Calculations on antipolar orthorhombic (Pbca) Hf0.5Zr0.5O2 with Ga on 12.5% of the cation sites and Nb on 12.5% of the cation sites (stress-free, one quasi-random Hf12Zr12Ga4Nb4O64 cell) with r²SCAN+rVV10 yield a mean Bader charge on Ga atoms of 2.02 e, a mean Bader charge on Hf atoms of 2.73 e, a mean Bader charge on Zr atoms of 2.69 e, a mean Bader charge on Nb atoms of 2.88 e and a mean Bader charge on O atoms of -1.32 e.
With r²SCAN+rVV10, we obtain for a loss peak (mostly the Si-H stretch of SiH bonded to two Ge and Si) in the infrared difference spectrum (after less before, reacting groups only, field normal to the surface, 20 cm-1 line width) of the step Si-H* + MoO2Cl2 → Si-MoO2Cl* + HCl on H-terminated Si₀.₅Ge₀.₅(100)-(2×1) (one H per dimer atom) (A_cell = 1.2 nm²) (remark: not checked against measurements; this method's intensities are noisy on Si and Ge, and weak ones by twofold or more; one random arrangement of the alloy; the product may have lower forms) an equivalent single-line IR intensity of the bleach (peak-height basis, per cell) of 17 km/mol.
Calculations on a free-standing ZrO₂ slab (parent phase: polar orthorhombic Pca21, orientation: (111), cation layers: 5) (unpassivated film, in-plane lattice biaxially strained by +3%, c is the polar axis) with one-shot HSE06 on r²SCAN+rVV10 orbitals and geometries (remark: not checked against measurements) yield an energy of the equally strained parent crystal relative to the unstrained bulk monoclinic (P21/c) phase of 122.0 meV per cation.
With r²SCAN+rVV10, we obtain for MoO₂Cl₂ on OH/H-terminated Ge(100)-(2×1), one of each per dimer, with the OH groups all on one side of the dimer row (adsorbed without dissociation, 0.78/nm²) a surface distortion energy of 0.17 eV, an adsorbate strain energy (distortion/interaction analysis) of 0.69 eV, an adsorbate-surface interaction energy relative to the deformed fragments of -2.04 eV, a nonlocal correlation contribution to the adsorption energy (dispersion) of -0.38 eV, a ZPE change on adsorption of 0.02 eV and a highest normal-mode wavenumber of the adsorbate in the harmonic approximation of 977 cm⁻¹.
With scalar-relativistic PBE0, we obtain for an isolated pair of neutral Cl and W atoms (lowest electronic state found, relative to the separate atoms) (remark: not checked against measurements; lacks spin-orbit coupling, which matters here) an interaction potential at an internuclear distance of 1 Å of 131.7 eV, an interaction potential at an internuclear distance of 1.1 Å of 84.46 eV, an interaction potential at an internuclear distance of 1.2 Å of 53.59 eV, an interaction potential at an internuclear distance of 1.3 Å of 33.58 eV, an interaction potential at an internuclear distance of 1.4 Å of 20.47 eV and an interaction potential at an internuclear distance of 1.5 Å of 11.61 eV.
With r²SCAN+rVV10, we obtain for CO on free-standing monolayer MoS₂ with 1/16 of the top-layer S atoms removed (adsorbed without dissociation, 0.72/nm²) (remark: not fully relaxed) a Bader net charge on the adsorbed molecule or its fragments of -0.60 e, a VL shift upon adsorption of 0.10 eV and an absolute Hirshfeld spin moment of the adsorbate of 0.61 μB.
With DD-PBE0 on HSE06 geometries, we obtain for the Oᵢ-Hᵢ complex in Hf1 O4 Zr1 [Pc] (polar orthorhombic phase, Hf and Zr in alternate (001) planes, charge 0, spin 1/2, about C1 symmetry, nucleus: Zr with 7 O at 2.10 to 2.24 Å, 3.6 Å from the atom with the most spin) (remark: this charge is never the stable one; the isotropic part lacks core polarization) a b(⁹¹Zr) (axial hf coupling, A∥ = a + 2b) of -0.92 MHz.
With ωB97X-D3(BJ), we obtain for the gas-phase abstraction Ru(C2H5)Cp(CO)2 + H → Ru(CH3CH)Cp(CO)2 + H2 an entropy change of the reaction at 298 K and 1 bar of 29.9 J/(mol K) and a ΣZPE(products) − ΣZPE(reactants) of -11.4 kJ mol⁻¹.
With r²SCAN, we obtain for single-layer In₂Se₃ (α-In₂Se₃ prototype) (biaxial strain of +1%, optimized from a polar starting geometry, lower metal four-coordinate and upper metal six-coordinate) (remark: not checked against measurements) a cell parameter a of 4.093 angstrom, an out-of-plane distance Δz between the two surface atomic planes of 6.69 angstrom, a height of the middle anion above the metals' mean of 0.420 Å, an out-of-plane 2D polarization (positive upward) of -11.71 pC/m, an out-of-plane electrostatic potential difference Δφ, vacuum above minus below of -1.322 V and a mean in-plane 2D stress (positive if tensile) of 0.98 N/m.
Calculations on the Hᵢ-B_Si complex in N2 O1 Si2 [Cmc2₁] (charge +1, spin 1/2, about C1 symmetry, nucleus: Si with 1 O at 1.61 Å and 3 N at 1.69 to 1.80 Å, 1.8 Å from the atom with the most spin) with DD-PBE0 on HSE06 geometries (remark: the isotropic part lacks core polarization) yield an isotropic hyperfine constant a(²⁹Si) of 25.7 MHz and an axial component b of the ²⁹Si hyperfine tensor (A∥ = a + 2b) of -0.24 MHz.
Calculations on the reaction Si-H + H2 → Si-H + H2 of one molecule with one Si-H bond in amorphous hydrogenated silicon nitride (SiN:H) with 20 atomic percent hydrogen (simulation cell Si₄₄N₆₂H₂₆) (one typical site, r(Si–H) = 1.45 Å, CN of attacked Si = 1 H + 3 N, CN of leaving H = 1 Si) with rev-vdW-DF2 on r²SCAN+rVV10 geometries (remark: the same calculation in r2SCAN+rVV10 missed its lab check on reaction energies; the glass is a bond-switching model; an exchange, so it measures only a rearrangement of the glass) yield an energy of reaction (referenced to the free gas and pristine glass, with the byproduct desorbed to the gas phase, negative when favorable) of 0.00 eV.
With HSE, we obtain for a C dangling bond (backed by three Si, a C adatom over a second-layer C) with N in place of the C near the interface of SiO2 on the polar faces of 4H-SiC (in a-SiO₂ 0.4 Å from interface 1, the Si-face 4H-SiC(0001)/a-SiO₂ interface) (remark: one site in one model; this method missed its lab check) an isotropic HFCC (29Si) of the atom with the largest spin population, charge state -1 of -532.5 MHz.
Calculations on Cl-substituted AlN(0001) (3.0 NH₂ replaced per nm², top Al initially 75% NH₂-capped and 25% NH₃-capped) (A = 1.00 nm² per surface cell) with rev-vdW-DF2//r²SCAN+rVV10 (remark: the polar slab has an unscreened field) yield a change in vacuum level on surface modification, aligned to the potential in the slab interior of 0.92 eV.
Calculations on Al segregant at the Ti-terminated Cu(111)/TiN(111) coincidence interface (0.66 nm² of interface per solute atom, surface cell ratio 4:3, relative rotation 30°, residual TiN strain -2.4% / -2.4%) with r²SCAN (remark: this method missed its lab check; an idealized interface, with no sites tried inside the TiN; the conductor would break within itself first) yield a Rice-Wang change in work of separation per solute atom, solute on the TiN fracture surface (negative if embrittling) of 0.95 eV and a ΔW_sep/A, solute on the TiN fracture surface of 0.23 J m⁻².
Calculations on an isolated In atom dissolved in bond-switching-generated amorphous SiO₂ of standard density (charge +3, Fermi level at the gap centre, ⟨lowest-energy site⟩ averaged over the simulation cells) with r²SCAN (remark: not checked against measurements; the glass is a bond-switching model) yield an E_sol (ref. bulk In) of 7.18 eV and a solution energy referenced to the isolated In atom of 4.78 eV.
Calculations on the reaction N-H* + Hf(OtBu)4 → N-Hf(OtBu)3* + tBuOH (Hf(OtBu)4 = tetrakis(tert-butoxo)hafnium) at a full inhibitor layer of butanal (bound by butanal → C4H8O*; 0.9 per nm²) on NH₂/NH-terminated amorphous Si₃N₄ (4.3 NH₂/nm², 4.3 NH/nm²) (slab cell with a surface area of 1.16 nm²) with r²SCAN+rVV10 (remark: an unconfirmed saddle; one patch of a glass that a learned potential made; the slab has a lower form) yield a r‡(H–O) for the reacting atoms of 1.24 angstrom, a r‡(Hf–N) for the reacting atoms of 2.34 angstrom, a r‡(N–H) for the reacting atoms of 1.28 angstrom and a r‡(Hf–O) for the reacting atoms of 2.29 angstrom.
With r²SCAN+rVV10, we obtain for dicobalt hexacarbonyl tert-butylacetylene adsorbed on bare RuAl(110) (adsorbed without dissociation, 1.00/nm²) (remark: at best metastable, as a reacted form is lower in r2SCAN+rVV10) a surface distortion energy of 0.51 eV, an adsorbate strain energy (distortion/interaction analysis) of 4.05 eV, an adsorbate-surface interaction energy relative to the deformed fragments of -8.75 eV and a nonlocal correlation contribution to the adsorption energy (dispersion) of -1.19 eV.
With r²SCAN on HSE06 geometries, we obtain for the Siᵢ-Sb_Si complex in Si-I (charge 0, spin 1/2, about Cs symmetry, nucleus: Si with 3 Si at 2.30 to 2.34 Å and 1 Sb at 2.45 Å, part of the defect, 2.45 Å from the atom with the most spin) a Voronoi spin population of the atom of 0.005 electrons.
With LAK on r²SCAN geometries, we obtain for an O atom (bonded to 2 In and 1 Ga; 3.46 Å from the defect) at interstitial H (charge -1; as H on metal; nearest metals Ga at 1.6 Å, In at 1.9 Å, Ga at 2.7 Å, Zn at 3.1 Å and Ga at 3.2 Å) in a-InGaZnO (In:Ga:Zn = 2:2:1) (remark: such values missed their lab check; a learned potential made the glass; usually not the lowest form at this charge) a NQCC C_Q for ¹⁷O of 4.51 MHz.
Calculations on the surface reaction CH₂NH₂_ads → CH₂_ads + NH₂_ads over Ni(111) with rev-vdW-DF2 (remark: not checked against measurements) yield a ΔEr (each adsorbed species calculated separately) of -0.10 eV.
Calculations on gaseous Te(OMe)2 (name: dimethoxotellurium) with ωB97X-D3(BJ) yield a central atom–ligand distance d(Te–O) of 1.938 angstrom and an oxygen–tellurium–oxygen angle of 97 deg.
Calculations on TiO₂ in its anatase form (film with +1% equibiaxial strain in the (112) plane, C2/c symmetry, undistorted anatase axes ordered a ≤ b) with PBEsol on r²SCAN+rVV10 geometries (remark: not checked against measurements) yield an average titanium Born charge along a of 6.54 e, an avg. Ti Born effective charge (BEC, bb component) of 6.54 e, an average dynamical effective charge of titanium in the c direction of 5.74 e, an average oxygen Born charge along a of -3.27 e, an avg. O Born effective charge (BEC, bb component) of -3.27 e and an average dynamical effective charge of oxygen in the c direction of -2.87 e.
With optB88-vdW//rev-vdW-DF2, we obtain for bond scission in SiHCl* yielding SiH* + Cl* on Si-terminated HfSi(210) (axes chosen so that b < c < a) (remark: the same calculation in rev-vdW-DF2 missed its lab check) an Ea from the adsorbed reactant of 0.07 eV.
Calculations on the fifth transition state in the aqueous cleavage of the Si-N bond of SiH(NH2)2-NHSiH3 (a cluster model of hydrogen-rich nitride or polysilazane) by water (helped by H3PO4) (3 further explicit waters, etchant at 1 mol/L, associative path; at this point: Si-O breaks) with B3LYP-D4/C-PCM yield a Si-N bond distance (bond to the leaving group) of 1.765 angstrom and an imag. freq. (abs. value) of 60 cm⁻¹.